{"formula": "CdRbCl2Br", "sg": "P4/mmm, no. 123", "case": "+2% uniaxial deformation along [001]", "xc": "PBEsol", "remark": "doubtful", "direction-averaged hole mass m_h (harmonic mean) [m₀]": 0.537}
{"formula": "Bi2GeO5", "sg": "Cmc2_1, no. 36", "xc": "PBEsol", "direction-averaged hole mass m_h (harmonic mean) [m₀]": 1.472}
{"formula": "AuCl3", "sg": "P2_1/c, no. 14", "case": "at 8 gigapascals", "xc": "LDA", "remark": "doubtful", "direction-averaged hole mass m_h (harmonic mean) [m₀]": 1.904}
{"formula": "zincblende Si0.5Sn0.5", "xc": "PBEsol", "direction-averaged hole mass m_h (harmonic mean) [m₀]": 0.084}
{"formula": "Ga5InP6", "sg": "Pmm2, no. 25", "case": "+2.25% [100]/[010] shear strain", "xc": "LDA", "direction-averaged hole mass m_h (harmonic mean) [m₀]": 0.211}
{"formula": "KCN5O2", "sg": "Cc, no. 9", "case": "-1.5% biaxial strain in (001), no Poisson relaxation", "xc": "r2SCAN", "remark": "doubtful", "direction-averaged hole mass m_h (harmonic mean) [m₀]": 4.177}
{"formula": "ZnCdTe2", "sg": "P-4m2", "case": "-1.5% uniaxial strain along [110]", "xc": "r2SCAN", "direction-averaged hole mass m_h (harmonic mean) [m₀]": 0.232, "E(ε) − E(0) [meV/atom]": 0.792, "uniaxial stress (+ tensile, − compressive) [GPa]": -0.490}
{"formula": "C10H6F6N2O2", "sg": "P-1, no. 2", "case": "at 6 gigapascals", "xc": "LDA", "direction-averaged hole mass m_h (harmonic mean) [m₀]": 2.279}